First-principles data

1. Sr2Li2BiSbTe6 [Pm, No. 6], (1+1) SL: DFT-HSE06 V/N 32.4 Å3/atom
2. InSe [Pnnm, No. 58]: vdW-DF3-opt1 (remark: doubtful: it relaxed to a cell whose proportions differ from the given one's by over 8%) V/N 25.8 Å3/atom
3. BaMg2AuZn [I4mm, No. 107]: DFT-r2SCAN V/N 25.5 Å3/atom
4. InHS [P-1, No. 2]: HSE06+D3 V/N 22.7 Å3/atom